{"compound": "amorphous form of InGaZnO4", "system": "Ga atom (bonded to 4 O; 3.57 Å from the defect) at interstitial H (charge -1; as a hydroxyl; nearest metals In at 2.6 Å, Zn at 2.6 Å, Ga at 2.7 Å, Ga at 2.8 Å and In at 3.0 Å)", "method": "DFT-r2SCAN", "remark": "such values missed their lab check; a learned potential made the glass; metals trap two of the electrons, and in HSE06 such forms are almost never as stable as charge +1; includes a lasting rearrangement of the glass", "⁷¹Ga C_Q [MHz]": -13.4, "asymmetry parameter η of the electric field gradient tensor": 0.41}
{"compound": "methylated amorphous SiO2 (a model of SiOCH), with 2.8 Si-CH3 and 1.4 OH per nm²", "system": "reaction Co(CO)3(NO) → Co(CO)2(NO)* + CO, 1.45 nm² cell", "method": "optB88-vdW//r2SCAN+rVV10", "remark": "r2SCAN+rVV10 missed its lab check on barriers; one patch of a glass that a learned potential made; the slab may have a lower form", "activation energy E_a referenced to the adsorbed state [eV]": 1.43, "transition-state energy relative to the separated reactants [eV]": 0.80}